Calculated properties

When the (001) SnY5S4 surface (I4/m) (11.2 Å thick film) is calculated with HSE06, the work function is 2.85 eV.
We ran BEEF-vdW on a sheet of HfV2SnS8 (Pm) (1 layer) and found that its work function is 6.33 eV.
When the (010) AgBa surface (Pnma) (7.3 Å thick film) is calculated with PBEsol, the work function is 2.63 eV.
When the (010) surface of Fe2GeO5 (Cmcm) (9.8 Å film) is calculated with r2SCAN, the work function is 6.45 eV.
We ran PBEsol on the (110) surface of RhPtCu4 (P4/mmm) (7.7 Å film) and found that its work function is 5.07 eV.
When the (010) Au6La surface (C2/c) (7.8 Å thick film) is calculated with r2SCAN+SOC, the work function is 4.10 eV.
When the (110) surface of MoRh4 (I4/m) (4.3 Å film) is calculated with r2SCAN, the work function is 4.48 eV.
We ran PBEsol on the (10-10) Zr3C2N surface (P-3m1) (11.4 Å thick film) and found that its work function is 4.01 eV.
We ran PBEsol on a (010) film of TiIr (about 8 Å thick ({110} on the underlying tetragonal axes), with Ni for the outermost Ir) and found that its work function is 4.07 eV.
We ran HSE06 on the (10-11) Ag2Pd3Y3 surface (P6_3/mcm) (8.8 Å thick film) and found that its work function is 3.47 eV.
When the (100) Cu2Y2O5 surface (C2/m) (5.7 Å thick film) is calculated with LDA, the work function is 5.44 eV.
When the (001) surface of NbAu2 (Cmcm) (7.2 Å film) is calculated with SOGGA, the work function is 4.93 eV.
When a (10-10)-oriented slab of Cu3Ca2 (around 11 angstroms thick, outermost calcium swapped out for europium) is calculated with PBEsol, the work function is 2.95 eV.
When the (100) surface of NaOsO3 (Pnma) (5.4 Å film) is calculated with vdW-DF-cx, the work function is 4.60 eV.
When the (110) surface of Nb3Rh (Fm-3m) (4.5 Å film) is calculated with BEEF-vdW, the work function is 4.46 eV.
When the (11-20) AgBaSi surface (P6_3/mmc) (8.7 Å thick film) is calculated with PBEsol, the work function is 3.26 eV.
We ran PBEsol on the (010) W2TaTi surface (Imm2) (6.8 Å thick film) and found that its work function is 4.81 eV.
We ran PBEsol on the (110) AgMg3Ba4 surface (P4/mmm) (14.8 Å thick film) and found that its work function is 2.58 eV.
We ran r2SCAN+SOC on the (0001) surface of Ta3W4Mo2 (P-3m1) (16.5 Å film) and found that its work function is 3.71 eV.
We ran r2SCAN+SOC on the (010) Ag2GeTe3 surface (Imm2) (13.1 Å thick film) and found that its work function is 4.92 eV.
We ran r2SCAN on the (11-20) Y3AsS2 surface (P-3m1) (9.8 Å thick film) and found that its work function is 2.83 eV.
When the (110) Al5Ni4Ru surface (P4/mmm) (8.2 Å thick film) is calculated with HSE06, the work function is 4.84 eV.
When the (001) CuY2Te surface (Cmcm) (8.7 Å thick film) is calculated with WC, the work function is 2.85 eV.
When the (11-20) surface of Ti2InN (R3m) (6.1 Å film) is calculated with HSE06, the work function is 3.47 eV.
When the (110) Ni3IrB2 surface (C2/m) (10.1 Å thick film) is calculated with PBEsol, the work function is 5.17 eV.
We ran v2-sregTM on the (001) surface of Ta4NbC5 (I4/m) (8.9 Å film) and found that its work function is 3.52 eV.
When the (100) surface of Y3Ag8 (C2/m) (9.1 Å film) is calculated with PBEsol, the work function is 3.77 eV.
When the point defect Sb_Te (site 3 of 4) in a sheet of ordered HfSe1.2Te0.8 (1 of 8 replaced) is calculated with LDA, the work function is 5.30 eV.
We ran PBEsol on a (001)-oriented slab of AlCu3Ag2 (thickness ≈ 13 Å, indices referred to the ordered cell, Ni substituted for the outermost Ag) and found that its work function is 4.81 eV.
We ran LDA on the (100) Mn4ScP2 surface (P4_2/mnm) (13.5 Å thick film) (remark: doubtful) and found that its work function is 5.03 eV.
When the (110) InZnPtZr surface (F-43m) (4.6 Å thick film) is calculated with r2SCAN+SOC, the work function is 4.43 eV.
We ran BEEF-vdW on the (110) surface of TiFe2Si (Fm-3m) (4.0 Å film) (remark: doubtful) and found that its work function is 4.37 eV.